Simulation summary

crystal, symmetry, case, method, remark, result, lab value
GeO2, P21/c, on the lattice of TiO2, GW (G0W0@r2SCAN), -, calculated energy gap 3.4 eV, "unstrained GeO2 (rutile, P42/mnm): band gap 4.68 eV"
PbUSr2O6, "Fm-3m, cubic", -, DFT-PBEsol, -, atomic volume 17 Å³/atom, -
Al3CoAg2Mo2, "P4mm, tetragonal", -, DFT-HSE06, doubtful, lowest optical phonon frequency at Γ (imaginary shown as negative) 89.99 cm-1, -
sodium aluminum dioxide, "P63/mmc, hexagonal", constrained to the AgAlO2 lattice, DFT-PBEsol, -, calculated energy gap 1.8 eV, -